clean β-Ga2O3(010) surface, reaction Ga* + 3 Hacnac(g) → Ga vacancy holding 3 H + Ga(acnac)3(g) (acnac = 4-iminopent-2-en-2-olate) at a top Ga atom (originally bonded to 3 O), periodic surface cell, 1.37 nm² in area by RPBE//r²SCAN+rVV10 (remark: r2SCAN+rVV10 missed its lab check on which materials etch; the surface is metastable, as it has a lower form) → overall reaction energy per atom removed -2.54 eV
α-AlF3(01-12) at its fivefold site, reaction Al* + 3 F* + en(g) → Al vacancy + AlF3(en)(g) (en = ethylenediamine) at a top Al atom (originally bonded to 5 F), 1.92 nm² cell by HSE06-D3(BJ)//r²SCAN+rVV10 (remark: not checked against measurements) → overall reaction energy per atom removed 3.14 eV
surface-fluorinated α-Al2O3(0001), 10.2 F nm⁻², reaction Al* + 3 F* + Hhfac(g) → Al vacancy + AlF2(hfac)(g) + HF(g) at a top Al atom (originally bonded to 3 F and 3 O), rebuilt surface geometry, in-plane cell area 1.37 nm² by ωB97M-V//r²SCAN+rVV10 (remark: r2SCAN+rVV10 missed its lab check on which materials etch; the starting site has a lower form; the surface has many rebuilt forms, and lower ones may exist) → overall reaction energy per atom removed 3.65 eV
F-covered amorphous HfO2 (6.7 F atoms/nm²), reaction Hf* + 4 F* + Si(CH3)3(OCH3)(g) → Hf vacancy + HfF3(OCH3)(g) + SiF(CH3)3(g) at a top Hf atom (originally bonded to 5 F and 1 O), periodic surface cell, 1.19 nm² in area by RPBE//r²SCAN+rVV10 (remark: r2SCAN+rVV10 missed its lab check on which materials etch; one patch of a glass that a learned potential made; the surface is metastable, as it has a lower form) → overall reaction energy per atom removed 1.32 eV
bulk ZnCl2 crystal (Pna21), etch reaction ZnCl2(s) + 2 C2H6(g) → Zn(C2H5)2(g) + 2 HCl(g) by ωB97M-V//r²SCAN+rVV10 (remark: only r2SCAN+rVV10 has a lab check's verdict) → overall reaction energy per atom removed 4.88 eV
(10-14) surface of MgCl2, reaction Mg* + 2 Cl* + THF(g) → Mg vacancy + MgCl2(THF)(g) at a top Mg atom (originally bonded to 5 Cl), periodic surface cell, 1.56 nm² in area by RPBE//r²SCAN+rVV10 (remark: not checked against measurements) → overall reaction energy per atom removed 1.03 eV
(0001) surface of LaF3, reaction La* + 3 F* + 2 HCOOH(g) → La vacancy + LaF(HCOO)2(g) + 2 HF(g) at a top La atom (originally bonded to 9 F), periodic surface cell, 1.33 nm² in area by rev-vdW-DF2//r²SCAN+rVV10 (remark: r2SCAN+rVV10 missed its lab check on which materials etch) → overall reaction energy per atom removed 5.18 eV
GaF3(01-12) (5-fold-coordinated site), reaction Ga* + 3 F* + 3 SiCl4(g) → Ga vacancy + GaCl3(g) + 3 SiFCl3(g) at a top Ga atom (originally bonded to 5 F), periodic surface cell, 2.01 nm² in area by RPBE//r²SCAN+rVV10 (remark: r2SCAN+rVV10 missed its lab check on which materials etch) → overall reaction energy per atom removed -0.19 eV
β-ZrF4 (100) surface, reaction Zr* + 4 F* + 2 HI(g) → Zr vacancy + ZrF2I2(g) + 2 HF(g) at a top Zr atom (originally bonded to 6 F), periodic surface cell, 1.54 nm² in area by RPBE//r²SCAN+rVV10 (remark: r2SCAN+rVV10 missed its lab check on which materials etch) → overall reaction energy per atom removed 1.37 eV
(10-14) surface of NiCl2, reaction Ni* + 2 Cl* + Hdmae(g) → Ni vacancy + NiCl(dmae)(g) + HCl(g) (dmae = 2-dimethylaminoethoxide) at a top Ni atom (originally bonded to 5 Cl), periodic surface cell, 1.44 nm² in area by r²SCAN+rVV10 (remark: this method missed its lab check on which materials etch) → overall reaction energy per atom removed 3.02 eV
bulk SrF2 crystal (Fm-3m), etch reaction SrF2(s) + CH4(g) → SrF(CH3)(g) + HF(g) by ωB97M-V//r²SCAN+rVV10 (remark: only r2SCAN+rVV10 has a lab check's verdict) → overall reaction energy per atom removed 7.35 eV
fluorinated monoclinic ZrO2(-111), with 18.0 F per nm², reaction Zr* + 4 F* + HCl(g) → Zr vacancy + ZrF3Cl(g) + HF(g) at a top Zr atom (originally bonded to already come out onto the surface, 6.4 Å from its site, and has 6 F), in a rebuilt form of the surface, 1.33 nm² cell by rev-vdW-DF2//r²SCAN+rVV10 (remark: r2SCAN+rVV10 missed its lab check on which materials etch; the surface has many rebuilt forms, and lower ones may exist; the surface is metastable, as it has a lower form) → overall reaction energy per atom removed 2.24 eV